oxygen vacancy with incorporated nitrogen near the interface between amorphous Al$_2$O$_3$ and the amorphous In$_3$GaZn$_2$O$_8$ beneath it, 0.4 Å into the amorphous Al2O3 from interface 2; TASK (remark: one site in one model; a metastable level in HSE06; includes a wider rearrangement of the stack; the same calculation in HSE06 missed its lab check); ε(+4/+3) − E$_{VBM}$, a-In$_3$GaZn$_2$O$_8$ 0.79 eV; ε(+3/+2) − E$_{VBM}$, a-In$_3$GaZn$_2$O$_8$ 0.42 eV; ε(+2/+1) − E$_{VBM}$, a-In$_3$GaZn$_2$O$_8$ 1.92 eV
interstitial O atom in the vicinity of the a-HfO$_2$/a-In$_3$GaZn$_2$O$_8$ interface, 0.4 Å into the amorphous In3GaZn2O8 from interface 1, bonded to 1 Hf + 1 O + 2 Zn at charge 0, bonded to 2 In + 2 Zn at charge -2; TASK (remark: one site in one model; the glass itself may hold the carrier; not converged with the cell's size; the same calculation in HSE06 missed its lab check); ε(0/-2) − E$_{VBM}$, a-In$_3$GaZn$_2$O$_8$ 0.45 eV